DFT results

Within LDA, CaSrTi2O6 (Amm2) (-2% biaxial strain in the (001) plane) is found to have a CBM effective mass of 0.53 mₑ.

the aluminum gallium oxide AlGa₃O₆ (R3) (+3% biaxial (0001) strain at constant perpendicular cell length) was studied in PBEsol, where its CBM effective mass equals 0.22 mₑ.

Within r2SCAN, the calcium strontium tin oxide CaSrSn₂O₆ (P4/mmm) is found to have a CBM effective mass of 0.24 mₑ.

cesium hexafluorobismuthate (CsBiF₆) (R3̄) was studied in r2SCAN, where its CBM effective mass equals 1.19 mₑ.

alpha-SnCN₂H₅I₃ (Amm2) was studied in mBJ, where its CBM effective mass equals 0.25 mₑ.

Within GFN1-xTB (tight binding), GeSi7C8 (P3m1) (+1% uniaxial strain along [0001]) is found to have a CBM effective mass of 0.60 mₑ.

Within rev-vdW-DF2, AlB₃N₂As₂ (Pmm2) (at a pressure of 4 GPa) is found to have a CBM effective mass of 0.42 mₑ.

zinc-blende copper(I) iodide (biaxially strained by -1.5% in the (111) plane) was studied in PBEsol, where its CBM effective mass equals 0.14 mₑ. In the lab, unstrained CuI (F-43m) shows an electron mass of 0.33 m_e (from emission band temperature shift, exciton-electron collision emission).

SnSiO₄ (P2₁) (biaxially strained by +2% in the (001) plane) was studied in PBEsol, where its CBM effective mass equals 0.60 mₑ.

the sodium manganese fluoride Na₂MnF₄ (I4/mmm) was studied in PBEsol, where its CBM effective mass equals 0.56 mₑ.

wurtzite boron phosphide (P6₃mc) was studied in r2SCAN, where its CBM effective mass equals 0.34 mₑ. When BP (zincblende, F-43m) is measured, the electron mass is 0.67 m_e (300 K).

Within PBE, the lutetium yttrium oxide LuYO₃ (P3m1) is found to have a CBM effective mass of 0.80 mₑ.

Within GLLB-SC, Li4TiO4 (Cmcm) (-0.5% uniaxial strain along [001]) (remark: doubtful: the k-points may have missed a band edge, or a crossing of bands) is found to have a CBM effective mass of 4.92 mₑ.

Within PBEsol, BiSi₂NbO₈ (I4̄m2) (+1.5% strain applied along the [001] axis) is found to have a CBM effective mass of 1.27 mₑ.

zinc-blende ZnS (F4̄3m) (-1.6% strain applied along the [001] axis) was studied in PBE, where its CBM effective mass equals 0.17 mₑ. Experimentally, unstrained ZnS (cubic, F-43m) has an electron mass of 0.34 m_e.

Cd₂Zn₃Se₂Te₃ (R3m) was studied in PBEsol (remark: doubtful: the gap is so narrow that the bands may be inverted), where its CBM effective mass equals 0.07 mₑ.

Within LDA, SnSi₃O₈ (Fmm2) (at a pressure of 1 GPa) is found to have a CBM effective mass of 0.88 mₑ.

Within PBEsol, BSbO₄ (I4₁/amd) is found to have a CBM effective mass of 0.27 mₑ.

the indium gallium sulfide InGaS₂ (P6̄m2) was studied in PBE+rVV10L, where its CBM effective mass equals 0.16 mₑ.

the barium calcium zirconium oxide BaCaZr₂O₆ (I4̄2m) (cell parameters taken from BaSrZr₂O₆) was studied in PBEsol, where its CBM effective mass equals 0.90 mₑ.

Within PBE, YScIn2N4 (Fmmm) (+3% uniaxial strain along [010]) is found to have a CBM effective mass of 0.18 mₑ.

Within PW91, the yttrium lead tantalum oxide YPb₂TaO₆ (Amm2) (+3% strain applied along the [010] axis) is found to have a CBM effective mass of 0.44 mₑ.

Within PBEsol, Mo2SSe2Te (P3m1) (+1.5% biaxial strain in the (0001) plane, other dimensions held) is found to have a CBM effective mass of 0.63 mₑ.

cuprite cuprous oxide ([001], [110] shear strain component = +1.5%) was studied in LDA, where its CBM effective mass equals 0.93 mₑ. As measured, unstrained Cu2O (Pn-3m) has an electron mass of 0.96 m_e.

Ba3Ti2SnO9 (Cmm2) was studied in PBE, where its CBM effective mass equals 1.13 mₑ.

Within SCAN, BiSbTe₃ (Pmc2₁) is found to have a CBM effective mass of 0.24 mₑ.

Within PBEsol, a 2D sheet of VSeTe (ε = +3% along the shortest lattice translation, zero transverse strain) (remark: doubtful: the gap is so narrow that the bands may be inverted) is found to have a CBM effective mass of 0.47 mₑ.

BaPbTi2O6 (P4/mmm) (on the lattice of BaPbZr2O6) was studied in mBJ (remark: doubtful), where its CBM effective mass equals 1.02 mₑ.

Within PBE, Mg₂SSe (P4/mmm) is found to have a CBM effective mass of 0.31 mₑ.

Within PBEsol, GeSi2O6 (C2) (-1.2% uniaxial strain along [001]) is found to have a CBM effective mass of 0.52 mₑ.

Within PBE, the lead titanium tin oxide Pb₂TiSnO₆ (P4/mmm) (remark: doubtful) is found to have a CBM effective mass of 0.76 mₑ.

Sc3In2N5 (R-3m) was studied in WC, where its CBM effective mass equals 0.60 mₑ.